With optB88-vdW//rev-vdW-DF2, we obtain for the reaction AlH(iPr-amd)* → Al(iPr-amd)* + H* on Al/Cu-terminated η2-CuAl(001) (axes b < c < a) (iPr-amd: N,N'-diisopropylacetamidinate) (remark: the same calculation in rev-vdW-DF2 missed its lab check; the barrier may be far too high, as the path may not begin at the reactant's lowest pose) an intrinsic activation energy of the surface step, from the adsorbed reactant of 1.08 eV.
Calculations on the band of the N-H stretch of weakly hydrogen-bonded NH2 bonded to Hf and Si (the lower in wavenumber of 2 such; one mode per cell) at the reacting site after the step N-H* + HfBr4 → N-HfBr3* + HBr on β-Si3N4(0001) with 6.0 NH2 and 6.0 NH per nm² (1.5 nm² cell) with DFT-PBEsol (remark: not checked against measurements; the product may have lower forms) yield an IR intensity per cell from the dynamic dipole normal to the surface of 44 km/mol.
Calculations on the reaction of adsorbed HCOOH with adsorbed Cl to give adsorbed HCOO and adsorbed HCl on Rh(211) pre-covered with 5.6 Cl atoms per nm² (cell cross-section 1.07 nm^2) with r2SCAN+rVV10//rev-vdW-DF2 (remark: the same calculation in rev-vdW-DF2 missed its lab check on clean surfaces' barriers; the saddle has no imaginary mode on a rigid slab; the slab's lower magnetic state isn't used) yield a ΔE‡ from the separately adsorbed reactants of 0.59 eV, an ETS − E(separately adsorbed products) of 0.26 eV and a difference in gas-referenced transition-state energy between the covered and clean surfaces (covered − clean) of 1.04 eV.
With HSE06 on r2SCAN geometries, we obtain for an O atom (bonded to 2 Ga and 1 Zn at 1.84 to 2.03 Å) in amorphous 1:4:1 indium-gallium-zinc oxide (non-defective cell, melt-quench realization 8) (remark: such values missed their lab check; a learned potential made the glass) a ¹⁷O NMR quadrupolar coupling parameter C_Q of 3.84 MHz.
Calculations on an unsupported (001) film with a thickness of 0.57 nm, made of TaP in I4_1md, No. 109 (4 atomic layers thick, inequivalent surfaces, Ta-terminated top covered by an ordered nitrogen overlayer at 9 atoms nm⁻², T = 300 K, current ∥ the more conductive in-plane ⟨100⟩ axis) with RPBE on rescaled r2SCAN geometries (remark: not checked against measurements) yield a ballistic conductance per unit width of 6.49 G₀/nm, a ballistic Landauer conductance per cross-sectional area G/A of 0.876 ×10¹⁵ S/m², a ballistic conductance per unit area relative to bulk of 17.4 and an electrical conductivity normalized to the bulk value for the same constant relaxation time of 12.6.
With harmonic transition-state theory on RPBE//rev-vdW-DF2, we obtain for the reaction cyclo[CH(SiI2)CHCHCHCH]* → cyclo[CH(SiI)CHCHCHCH]* + I* on Si-terminated Mo5Si3(110) (remark: only an estimate, as no saddle converged) a log10 of the forward rate coefficient in s⁻¹ at 200 °C of 11.1, a log10 of the forward rate coefficient in s⁻¹ at 300 °C of 11.3 and a log10 of the forward rate coefficient in s⁻¹ at 400 °C of 11.5.
With r2SCAN+rVV10, we obtain for the reaction O-H* + SiH3(NiPr2) → O-SiH3* + HNiPr2 (first ligand exchange) on wurtzite-phase ZnO(10-10) carrying 3.0 terminal OH/nm², 3.0 bridging OH/nm² and 3.0 H2O/nm² (periodic surface cell, 1.34 nm²) (remark: this method missed its lab check on barriers; a higher saddle may lie on the way; a lower path may exist; the path ends above the lowest product, and the step's own rise may be far lower; the saddle covers only a later part of the step; the saddle may be that of another motion) an energetic span of the reaction path, desorption included (largest rise from any state to a later one) of 0.85 eV.
With PBEsol on HSE06 geometries, we obtain for Cl on O's site next to interstitial F in monoclinic ZrO2 in P21/c (charge +1, spin 1/2, on the O site with 3 Zr at a mean 2.09 Å, about C1 symmetry, nucleus: Zr with 7 O at 2.06 to 2.26 Å, 2.26 Å from the atom with the most spin) (remark: this charge is never the stable one) a quadrupole interaction constant eQV_zz/h for zirconium-91 of -19.1 MHz and an atomic spin population (Voronoi partitioning) of -0.004 electrons.